Simulation summary

* V3FeRh2 (Cmmm): DFT (r2SCAN) average volume per atom 13.4 A^3/atom
* SrZn₂Br₆ (C2/c): r²SCAN+rVV10 electron mass in a direction 15° away from the perpendicular to the b–c plane 0.36 m₀, electron m* at 15° relative to the c axis 0.41 m₀, electron effective mass along the b axis 0.44 m₀
* Rb₂Sr₂TeO₆ (C2/m): DFT (r2SCAN) average volume per atom 19.1 A^3/atom
* La₃AuSnS₇ (P6₃): r²SCAN shifted to the HSE06 gap refractive index at 589 nm (E ⊥ c) 2.82, refractive index for 589 nm light polarised parallel to the c-axis 2.74
* ordered Rb₀.₄Li₀.₆I (C2/m): r²SCAN+rVV10 mean net atomic charge of Rb from Bader analysis 0.83 e, mean net atomic charge of Li from Bader analysis 0.90 e, mean net atomic charge of I from Bader analysis -0.87 e
* K₃MnBrF₆ (P4/mbm): r²SCAN+U average QTAIM atomic volume of K 20.7 Å^3, average QTAIM atomic volume of Mn 6.2 Å^3, average QTAIM atomic volume of Br 39.3 Å^3, average QTAIM atomic volume of F 16.4 Å^3
* Ba₁₂Rh₂Ag₅ (C2/m): DFT (r2SCAN) resistivity–mean free path product along the worst axis 62.3 ×10⁻¹⁶ Ω m²
* YMnW₂O₈ (P-1): r²SCAN+U shifted to the HSE06 gap long-wavelength refractive index 2.28, optical dielectric constant 5.21, refractive index n (λ = 589 nm) 2.39, long-wavelength refractive-index anisotropy 0.191, Δn at 589 nm 0.141, lowest photon energy with direct absorption coefficient α_dir ≥ 1 μm⁻¹ 1.52 eV